W (110), bare, (cyclopentadienyl)trimethoxohafnium adsorbed on a full inhibitor layer of aniline (bound by aniline → C6H6N* + ½ H2; 2.0 per nm²), less one molecule per cell,, A = 1.48 nm² per cell by transition-state theory on rev-vdW-DF2//r2SCAN+rVV10 (remark: not checked against measurements; with estimated vibrations) → Arrhenius Ea for molecular desorption at 250 °C 2.68 eV, log10 of the rate coefficient for molecular desorption in s⁻¹ at 150 °C -7.5, log10 of the rate coefficient for molecular desorption in s⁻¹ at 250 °C -1.4, log10 of the rate coefficient for molecular desorption in s⁻¹ at 350 °C 2.7
amorphous SiO₂ with 4.1×10¹⁴ OH/cm², MoO2Cl2 adsorbed on a full inhibitor layer of methanesulfonic acid (bound by MeSO3H + OH* → CH3SO3* + H2O; 3.4 per nm²), A = 1.45 nm² per cell by transition-state theory on r2SCAN+rVV10 (remark: not checked against measurements; one patch of a glass that a learned potential made; the slab has a lower form; with estimated vibrations) → Arrhenius Ea for molecular desorption at 400 °C 0.49 eV, lg(A/s⁻¹) for desorption of the undissociated molecule, T = 400 °C 16.4, log10 of the rate coefficient for molecular desorption in s⁻¹ at 250 °C 11.7, log10 of the rate coefficient for molecular desorption in s⁻¹ at 400 °C 12.8